| Compound | Space group | Functional | Result |
|---|---|---|---|
| NiPd$_{3}$Sb$_{2}$ | Cmc2$_{1}$, orthorhombic | DFT (r2SCAN) | Ni–Sb nearest-neighbor distance 2.53 Å; Pd–Sb nearest-neighbor distance 2.60 Å |
| β-SbO$_{2}$ | - | DFT (r2SCAN) | Sb–O nearest-neighbor distance 1.97 Å |
| Cs$_{2}$RbF$_{3}$ | Immm, orthorhombic | DFT (r2SCAN) | Rb–F nearest-neighbor distance 2.84 Å; Cs–F nearest-neighbor distance 2.95 Å |
| Y$_{2}$IrSn$_{2}$ | C2/m, monoclinic | DFT (r2SCAN) | Ir–Sn nearest-neighbor distance 2.66 Å; Y–Ir nearest-neighbor distance 2.99 Å |
| Ba$_{2}$ZnAl$_{2}$ | Immm, orthorhombic | DFT (r2SCAN) | Zn–Al nearest-neighbor distance 2.55 Å; Ba–Al nearest-neighbor distance 3.62 Å |
| GdYCu$_{2}$O$_{2}$Se$_{2}$ | P4mm, tetragonal | DFT (r2SCAN) | Y–O nearest-neighbor distance 2.24 Å; Gd–O nearest-neighbor distance 2.27 Å; Cu–Se nearest-neighbor distance 2.50 Å |
| TiNb2 | C2/m | DFT (r2SCAN) | nearest-neighbour spacing d(Nb–Nb) 2.77 Å; Ti–Nb nearest-neighbor distance 2.78 Å |
| InNb$_{6}$Te$_{8}$ | P-6, hexagonal | DFT (r2SCAN) | Nb–Te nearest-neighbor distance 2.79 Å; In–Te nearest-neighbor distance 3.37 Å |